Simulation summary

A neutral Pt-on-Co antisite defect in PtCo2Te4 (space group Fd-3m) (28 atoms per supercell) was studied in PBEsol+DMFT, where its largest lasting moment of a d shell in the paramagnet equals 0.055 μB and its largest instantaneous moment of a d shell equals 1.326 μB.

PtTiS3O (space group Cm) was studied in PBEsol+DMFT, where its largest lasting moment of a d shell in the paramagnet equals 0.065 μB, its largest instantaneous moment of a d shell equals 1.410 μB and its mass enhancement of the quasiparticles equals 1.035.

Within PBEsol+DMFT, Cd replacing Tl in VTlCs2Se4 (space group I-42m) (1-in-4 replacement) is found to have a largest lasting moment of a d shell in the paramagnet of 0.573 μB and a largest instantaneous moment of a d shell of 1.792 μB.

Within PBEsol+DMFT, VWBC (space group Pm) is found to have a largest lasting moment of a d shell in the paramagnet of 0.151 μB, a largest instantaneous moment of a d shell of 1.766 μB and a mass enhancement of the quasiparticles of 1.143.